crystal; case; method; remark; energy of molecular adsorption, with negative values meaning bound [eV]
bare Cu(111); "bis(acetylacetonato)dicarbonylruthenium adsorbed on a full inhibitor layer of butanethiol (bound by BuSH → C4H9S* + ½ H2; 6.1 per nm²), 1.48 nm² cell"; optB88-vdW//r2SCAN+rVV10; not checked against measurements; -0.63
bare TiN(100); "H2 adsorbed on a full inhibitor layer of hexafluoroacetylacetone (enol) (bound by Hhfac → C5HO2F6* + ½ H2; 2.8 per nm²), 1.78 nm² cell"; rev-vdW-DF2//r2SCAN+rVV10; r2SCAN+rVV10 missed its lab check on layers' densities and losses; -0.17
Ru(0001) (clean surface); "tetrakis(dimethylamido)hafnium adsorbed on a full inhibitor layer of 1,3-diisopropylimidazol-2-ylidene (bound by IiPr → C9H15N2* + ½ H2; 1.9 per nm²), 1.57 nm² cell"; r2SCAN+rVV10; not checked against measurements; -0.77
Co(0001) slab carrying a complete H adlayer in the fcc hollows; tricarbonyl(trimethylenemethane)ruthenium adsorbed, 0.84 nm² cell; rev-vdW-DF2//r2SCAN+rVV10; not checked against measurements; -0.41
methylated amorphous SiO2 (a model of SiOCH), with 2.8 Si-CH3 and 1.4 OH per nm², carrying the product of O-H* + Mo(MeCp)(CO)2(NO) → O-Mo(CO)2(NO)* + MeCpH; H2 adsorbed, 1.45 nm² cell; HSE06-D3(BJ)//r2SCAN+rVV10; "not checked against measurements; one patch of a glass that a learned potential made; the slab may have a lower form"; -0.04
bare (010) surface plane of NiSi (Pnma indexing, shortest cell edge along b); "tricarbonyl(trimethylenemethane)ruthenium adsorbed on a full inhibitor layer of butanethiol (bound by BuSH → C4H9S* + H*; 4.4 per nm²), 1.13 nm² cell"; r2SCAN+rVV10; "not checked against measurements; the slab has a lower form"; -0.59
hydroxylated hexagonal La2O3(0001), with 10.0 OH per nm²; tricarbonyl(trimethylenemethane)ruthenium adsorbed, 1.20 nm² cell; HSE06-D3(BJ)//r2SCAN+rVV10; "not checked against measurements; includes a rearrangement of the surface; the slab has a lower form; the surface has many forms, and lower ones may exist"; -0.93
amorphous HfO2 surface with an OH density of 6.7 nm⁻²; "GaCl3 adsorbed on a full inhibitor layer of (dimethylamino)trimethylsilane (bound by SiMe3(NMe2) + H* → SiC3H9* + C2H7N; 2.5 per nm²), 1.19 nm² cell"; r2SCAN+rVV10; "not checked against measurements; one patch of a glass that a learned potential made"; -1.94
pristine C54-TiSi2(001); "H2 adsorbed on a full inhibitor layer of butanethiol (bound by BuSH → C4H9S* + H*; 5.1 per nm²), 1.57 nm² cell"; RPBE//r2SCAN+rVV10; "r2SCAN+rVV10 missed its lab check on layers' densities and losses; the slab has a lower form"; 0.01
(2×1) oxygen-covered W(110) surface (½ ML in threefold sites); "bis(ethylcyclopentadienyl)ruthenium adsorbed on a full inhibitor layer of butanethiol (bound by BuSH → C4H9S* + ½ H2; 5.3 per nm²), 1.70 nm² cell"; optB88-vdW//r2SCAN+rVV10; not checked against measurements; -0.82
amorphous Al2O3 surface with an OH density of 7.2 nm⁻²; "bis(acetylacetonato)dioxomolybdenum adsorbed on a full inhibitor layer of bis(dimethylamino)dimethylsilane (bound by SiMe2(NMe2)2 + H* → SiC4H12N* + C2H7N; 1.8 per nm²), less one molecule per cell,, 1.11 nm² cell"; HSE06-D3(BJ)//r2SCAN+rVV10; "not checked against measurements; crowded by its periodic images; one patch of a glass that a learned potential made; the slab has a lower form"; -2.01
β-Si3N4(0001) terminated with 6.0 Cl/nm² and 6.0 NH/nm²; tetrakis(dimethylamido)hafnium adsorbed, 1.50 nm² cell; rev-vdW-DF2//r2SCAN+rVV10; not checked against measurements; -0.52
Cu2O(100) with 5.6 bridging OH per 100 Å² (model for the native oxide on copper); "H2O adsorbed on a full inhibitor layer of ethanol (bound by EtOH + OH* → C2H5O* + H2O; 5.6 per nm²), 1.43 nm² cell"; r2SCAN+rVV10; this method missed its lab check on layers' densities and losses; -0.21
Mo(110) (clean surface); "MoCl5 adsorbed on a full inhibitor layer of benzoic acid (bound by PhCOOH → C7H5O2* + ½ H2; 2.0 per nm²), less one molecule per cell,, 1.54 nm² cell"; r2SCAN+rVV10; "not checked against measurements; the adsorbed precursor has a lower state, perhaps behind a barrier"; -6.78
amorphous MoO3 with 4.1 OH per nm² (a model of molybdenum's native oxide); "bis(ethylcyclopentadienyl)ruthenium adsorbed on a full inhibitor layer of ethanol (bound by EtOH + OH* → C2H5O* + H2O; 3.4 per nm²), 1.46 nm² cell"; optB88-vdW//r2SCAN+rVV10; "not checked against measurements; its electronic state is in doubt; one patch of a glass that a learned potential made"; -1.37
OH-terminated wurtzite ZnO(0001) with a bridging hydroxyl density of 5.6 nm⁻²; "tetrakis(dimethylamido)hafnium adsorbed on a full inhibitor layer of aniline (bound by aniline + OH* → C6H6N* + H2O; 4.9 per nm²), less one molecule per cell,, 1.44 nm² cell"; HSE06-D3(BJ)//r2SCAN+rVV10; "not checked against measurements; the polar slab has an unscreened field"; -0.75